Calculated properties

We ran MPB, on r2SCAN with the gap of HSE06 on MgB12 in Fm-3m (remark: the shortest wavelength that was tried) and found that its shortest wavelength at which a waveguide's dispersion is anomalous is 1307 nm. When Pt2ZnGa in Fm-3m is calculated with Meep, on r2SCAN+rVV10, the contrast of the mask's dense lines is 98.4 % and the mask's difference in best focus between two pitches is 6.1 nm. When Mg2V4O9 in Cc is calculated with r2SCAN+U, the magnetic moment is 0.40 μB/atom. When K2SO3 (potassium sulfite) in P-3m1 is calculated with r2SCAN, the volume is 17.7 Å³/atom. We ran HSE06 on K4CdP2 in R-3m and found that its computed band gap is 1.44 eV. We ran r2SCAN on LiScSeS in P3m1 and found that its shear modulus is 18 GPa and its Young's modulus is 48 GPa. When α-La3Al11 is calculated with r2SCAN, the share of the positive part of the expansion at 300 K that modes with a negative Grüneisen parameter cancel, by r2SCAN is 0.00 % and the mean linear thermal expansion at 300 K in the full quasi-harmonic approximation by r2SCAN is 14.7 10⁻⁶/K. When Hf2ZrGaC in Cmcm is calculated with r2SCAN, the magnetic moment is 0.00 μB/atom.